r2SCAN meta-GGA predicts that Ti4C2ON (space group R-3m, #166) has a shortest Ti–C bond length of 2.08 Å, a shortest Ti–N bond length of 2.15 Å and a shortest Ti–O bond length of 2.22 Å.

r2SCAN meta-GGA gives Fr3Ag2F9 (space group P-3m1, #164) a shortest Ag–F bond length of 2.03 Å and a shortest Fr–F bond length of 3.10 Å.

r2SCAN meta-GGA predicts that Ca6In5Bi (space group Cmmm, #65) has a shortest Ca–In bond length of 3.23 Å and a shortest Ca–Bi bond length of 3.31 Å.

r2SCAN meta-GGA gives YAgZn17 (space group R3m, #160) a nearest-neighbour Zn–Zn distance of 2.53 Å, a shortest Ag–Zn bond length of 2.72 Å and a shortest Y–Zn bond length of 3.11 Å.

r2SCAN+rVV10 predicts that NiPTe (space group Pbcn, #60) has a nearest-neighbour P–P distance of 2.18 Å, a shortest Ni–P bond length of 2.20 Å and a shortest Ni–Te bond length of 2.53 Å.

r2SCAN meta-GGA predicts that Na4Ga3Si3O12Cl sodalite has a shortest Si–O bond length of 1.63 Å, a shortest Ga–O bond length of 1.83 Å, a shortest Na–O bond length of 2.30 Å and a shortest Na–Cl bond length of 2.68 Å.

r2SCAN+U gives Cs2Cu3MnF12 (space group R-3m, #166) a shortest Mn–F bond length of 1.82 Å, a shortest Cu–F bond length of 1.91 Å and a shortest Cs–F bond length of 3.06 Å.

r2SCAN meta-GGA predicts that CoGaGe2 (space group Cmcm) has a shortest Co–Ga bond length of 2.43 Å and a shortest Co–Ge bond length of 2.48 Å.

r2SCAN+rVV10 predicts that LiTc2Br8 (space group P1, #1) has a shortest Tc–Br bond length of 2.45 Å and a shortest Li–Br bond length of 2.56 Å.

r2SCAN+rVV10 gives Cs4RbK3I8 (space group R-3m) a shortest K–I bond length of 3.56 Å, a shortest Rb–I bond length of 3.62 Å and a shortest Cs–I bond length of 3.77 Å.

r2SCAN+rVV10 gives KNiNpSe3 (space group P2_1/m, #11) a shortest Ni–Se bond length of 2.38 Å, a shortest Np–Se bond length of 2.85 Å and a shortest K–Se bond length of 3.29 Å.

r2SCAN meta-GGA predicts that Sr4GeP (space group P4/mmm, #123) has a shortest Sr–P bond length of 3.21 Å and a shortest Sr–Ge bond length of 3.24 Å.